With PBEsol, we obtain for Ni$_3$Au$_2$Ga$_2$ (space group R$\bar{3}$m) a Debye temperature from elastic constants of 254.0 K.

Calculations on In7NAs6 (space group R3m) (+1.6% biaxial strain in the (0001) plane) with r2SCAN yield a length of lattice vector a of 4.286 Å, a cell parameter along the c axis of 71.69 Å, a crystallographic density D$_x$ of 5.535 g/cc, an average nearest-neighbour interatomic distance of 2.557 Å, a min. N–1NN distance of 2.164 Å and a maximum distance from N to its first-shell neighbors of 2.164 Å.

With SevenNet-l3i5 (machine-learned potential), we obtain for Ta$_2$Pt$_2$AlIn (space group P$\bar{4}$m2) a c$_{44}$ of 19.77 GPa, a Poisson's ratio from the Hill-averaged bulk and shear moduli of 0.422, a longitudinal wave speed c$_L$ in a polycrystal of 3.888 km/s, a speed of sound (shear waves, polycrystal) of 1.432 km/s and a Debye temperature from elastic constants of 179.2 K.

Calculations on RbAgSiH6 (space group P312) with r2SCAN yield a formation energy per atom of 0.09 eV/atom.

Calculations on MoMn$_2$Al$_5$ (space group I4/mmm) with HSE06 yield a theoretical band gap E$_g$ of 0.00 eV.

With r2SCAN, we obtain for Ga$_5$Al$_2$Sb$_7$ (space group I$\bar{4}$m2) an electron effective mass m* of 0.05 m_e.

With EAM (force field), we obtain for Ag6Cu (space group C2/m) (+3.6% shear strain between [100] and [010]) a total energy per atom referenced to zero strain of 3.088 meV atom⁻¹ and a σ$_{shear}$ of 1.695 GPa.

Calculations on ZrTiVN$_3$ (space group P3m1) ((11$\bar{2}$0) plane strained biaxially by -4.5%) with PBEsol+DMFT yield a highest long-lived on-site d-electron moment in the paramagnetic (PM) phase of 0.882 μB, a largest unscreened (instantaneous) d-shell local moment of 1.931 μB and a quasi-particle mass in units of the bare band mass of 1.917.

Calculations on TiSnTaS6 (space group P3m1) with SCAN+rVV10 (remark: doubtful: it includes the strain energy of another functional's geometry) yield a formation energy per atom of -1.05 eV/atom.

With PBEsol, we obtain for HfNb$_2$CrC$_4$ (space group C2/m) a volume of 10.7 A^3/atom.

With rev-vdW-DF2, we obtain for Zr$_4$N$_4$AtI$_3$ (space group P$\bar{1}$) an electron effective mass m* of 0.41 m_e.

With r2SCAN, we obtain for ZrNi$_2$Cd$_3$ (space group P6/mmm) a formation energy per atom of 0.10 eV/atom.